DFT results

formula; system; theory; remark; result
otherwise H-covered Si(001)-2×1 with rebonded SB steps; reaction Ge2H6(g) → GeH3* + GeH3* (dissociative adsorption) at the two atoms of the upper terrace's last dimer (bare Si and bare Si), 4.73 nm² cell; transition-state theory on RPBE//r2SCAN+rVV10; r2SCAN+rVV10 missed its lab check on barriers; "base-10 logarithm of the per-site rate (s⁻¹, per free site) of barrier crossing from the gas at 1 Torr and 400 °C -3.2; base-10 logarithm of the per-site rate (s⁻¹, per free site) of barrier crossing from the gas at 1 Torr and 600 °C -2.0; base-10 logarithm of the per-site rate (s⁻¹, per free site) of barrier crossing from the gas at 1 Torr and 800 °C -1.3; base-10 logarithm of the per-site rate (s⁻¹, per free site) of barrier crossing from the gas at 1 Torr and 1000 °C -0.8"
OH-covered amorphous SiO2 (4.1 nm⁻²); etch step (*O)3Si(OH) + HF(g) → (*O)3SiF + H2O(g) (HF replacing OH), initial Si site coordination: 4 O at 1.59/1.61/1.64/1.65 Å, A_cell = 1.45 nm²; transition-state theory on ωB97M-V//r2SCAN+rVV10 with a CCSD(T) cluster correction; "r2SCAN+rVV10 missed its lab check on barriers; a lower path may exist; one patch of a glass that a learned potential made; one site of one small amorphous model; the surface is metastable, as it has a lower form"; "log10 of the rate per empty site in s⁻¹ for gas-phase reactant at 1 Torr crossing the barrier at 25 °C -14.8; log10 of the rate per empty site in s⁻¹ for gas-phase reactant at 1 Torr crossing the barrier at 250 °C -7.5; log10 of the rate per empty site in s⁻¹ for gas-phase reactant at 1 Torr crossing the barrier at 600 °C -3.5; base-10 logarithm of the forward rate constant in s⁻¹ at 25 °C, with the adsorbed state as the initial state -13.9; base-10 logarithm of the forward rate constant in s⁻¹ at 250 °C, with the adsorbed state as the initial state -2.5; base-10 logarithm of the forward rate constant in s⁻¹ at 600 °C, with the adsorbed state as the initial state 3.6"